When gaseous CoCp(C2Me2)(CO)⁺ (doublet, cation of: (2-butyne)(carbonyl)(cyclopentadienyl)cobalt) is calculated with ωB97X-D3(BJ), the Hirshfeld spin population on the 2-butyne ligand is 0.02 and the Hirshfeld ρ<sub>s</sub>(CO ligand) is 0.01.

When the removal of one surface atom as SiO(g) on clean CoSi<sub>2</sub>(111) (Si-Co-Si trilayer at the surface) after uptake of 3.6 O/nm² (1.10 nm² slab cell) is calculated with r2SCAN+rVV10 (remark: not checked against measurements; a rebuilt layer, which a real surface needn't reach; an upper bound), the lowest-energy removal cost among the sites examined, any ligands taken off the surface is 4.61 eV.